First-principles data

the gas-phase dissociative ionization e⁻ + InMe3(OH2) → InMe2(OH2)⁺ + CH3 + 2 e⁻ by PBE0-D3(BJ)//ωB97X-D3(BJ) (remark: not checked against measurements) -> thermochemical threshold energy at 0 K 7.83 eV
gas-phase ion-pair formation e⁻ + RhCp(SMe2) → Rh(SMe2)⁺ + Cp⁻ + e⁻ by B2GP-PLYP-D3(BJ)//ωB97X-D3(BJ) (remark: not checked against measurements; a ground state's spin is unsure) -> thermochemical threshold energy at 0 K 7.67 eV
gas-phase dissociative electron attachment e⁻ + Rh(NMe2)2 → Rh(NMe2)⁻ + NMe2 by PBE0-D3(BJ)//ωB97X-D3(BJ) (remark: not checked against measurements) -> thermochemical threshold energy at 0 K 1.95 eV
the gas-phase dissociative ionization e⁻ + C2F3Cl → CF2CCl⁺ + F + 2 e⁻, parent molecule: chlorotrifluoroethylene by B2GP-PLYP-D3(BJ)//ωB97X-D3(BJ) (remark: this method's mean absolute error is over its lab check's limit; a ground state's spin is unsure) -> thermochemical threshold energy at 0 K 14.38 eV
the gas-phase dissociative electron attachment e⁻ + Si(NH2)(NMe2)3 → Si(NMe2)3⁻ + NH2 by PBE0-D3(BJ)//ωB97X-D3(BJ) (remark: not checked against measurements) -> thermochemical threshold energy at 0 K 3.64 eV
electron-induced dipolar dissociation of gaseous GeFI into F⁻ and GeI⁺ by CCSD(T)//ωB97X-D3(BJ) (remark: not checked against measurements) -> thermochemical threshold energy at 0 K 9.10 eV
gas-phase ion-pair formation e⁻ + MgH(OiPr) → Mg(OiPr)⁺ (rearranged) + H⁻ + e⁻ by CCSD(T)//ωB97X-D3(BJ) (remark: not checked against measurements) -> thermochemical threshold energy at 0 K 9.36 eV
dissociative electron attachment to gas-phase MnOBr yielding MnO⁻ + Br by PBE0-D3(BJ)//ωB97X-D3(BJ) (remark: not checked against measurements) -> thermochemical threshold energy at 0 K 1.97 eV
gas-phase dissociative ionization e⁻ + AlMe(nPr) → Al(nPr) + CH3⁺ + 2 e⁻ by B2GP-PLYP-D3(BJ)//ωB97X-D3(BJ) (remark: not checked against measurements) -> thermochemical threshold energy at 0 K 11.66 eV
gas-phase electron-impact dissociative ionization Fe(CO)2(NO)2 + e⁻ → CO⁺ + Fe(CO)(NO)2 + 2e⁻ by ωB97M-V//ωB97X-D3(BJ) (remark: not checked against measurements; spin-contaminated) -> thermochemical threshold energy at 0 K 15.05 eV
electron-impact cracking of TaHCl2 gas to TaCl2⁺ + H + 2e⁻ by r2SCAN-D4//ωB97X-D3(BJ) (remark: not checked against measurements) -> thermochemical threshold energy at 0 K 10.74 eV
dissociative electron attachment to gas-phase WOBr3 yielding WBr3⁻ + O by PBE0-D3(BJ)//ωB97X-D3(BJ) (remark: not checked against measurements) -> thermochemical threshold energy at 0 K 4.86 eV
Br⁻ production by DEA to gas-phase IrBr4 with IrBr3 as the neutral fragment by r2SCAN-D4//ωB97X-D3(BJ) (remark: not checked against measurements; a ground state's spin is unsure) -> thermochemical threshold energy at 0 K -1.24 eV
electron-induced dipolar dissociation of gaseous CHClBrI into Br⁻ and CHClI⁺ by ωB97M-V//ωB97X-D3(BJ) (remark: not checked against measurements) -> thermochemical threshold energy at 0 K 7.20 eV
the gas-phase ion-pair formation e⁻ + GeClI → GeCl⁺ + I⁻ + e⁻ by r2SCAN-D4//ωB97X-D3(BJ) (remark: not checked against measurements) -> thermochemical threshold energy at 0 K 7.31 eV
electron-impact cracking of MoFCl4 gas to MoCl4⁺ + F + 2e⁻ by ωB97M-V//ωB97X-D3(BJ) (remark: not checked against measurements) -> thermochemical threshold energy at 0 K 12.18 eV
the gas-phase dissociative ionization e⁻ + CoCp2 → CoCp⁺ + Cp + 2 e⁻ by r2SCAN-D4//ωB97X-D3(BJ) (remark: not checked against measurements; a ground state's spin is unsure) -> thermochemical threshold energy at 0 K 10.70 eV
gas-phase dissociative ionization e⁻ + SnHMe2 → SnHMe⁺ (rearranged) + CH3 + 2 e⁻ by B2GP-PLYP-D3(BJ)//ωB97X-D3(BJ) (remark: not checked against measurements) -> thermochemical threshold energy at 0 K 8.74 eV
the gas-phase ion-pair formation e⁻ + TaH2Cl3 → TaHCl3⁺ + H⁻ + e⁻ by PBE0-D3(BJ)//ωB97X-D3(BJ) (remark: not checked against measurements) -> thermochemical threshold energy at 0 K 9.26 eV
the gas-phase dissociative electron attachment e⁻ + HfF4 → HfF3 + F⁻ by B2GP-PLYP-D3(BJ)//ωB97X-D3(BJ) (remark: not checked against measurements) -> thermochemical threshold energy at 0 K 3.56 eV
gas-phase dissociative ionization e⁻ + HfCp(OH) → HfCp + OH⁺ + 2 e⁻ by CCSD(T)//ωB97X-D3(BJ) (remark: not checked against measurements; spin-contaminated) -> thermochemical threshold energy at 0 K 18.56 eV
the gas-phase dissociative ionization e⁻ + Mo(NtBu)(NMe2)2 → Mo(NtBu)(NMe2)⁺ + NMe2 + 2 e⁻ by r2SCAN-D4//ωB97X-D3(BJ) (remark: not checked against measurements; a ground state's spin is unsure) -> thermochemical threshold energy at 0 K 9.00 eV
dissociative electron ionisation of an isolated MoS2 molecule giving neutral MoS, S⁺ and 2 outgoing electrons by B2GP-PLYP-D3(BJ)//ωB97X-D3(BJ) (remark: not checked against measurements; spin-contaminated) -> thermochemical threshold energy at 0 K 15.27 eV
the gas-phase dissociative electron attachment e⁻ + GeH3(NHMe) → GeH3 + NHMe⁻ by ωB97M-V//ωB97X-D3(BJ) (remark: not checked against measurements) -> thermochemical threshold energy at 0 K 2.84 eV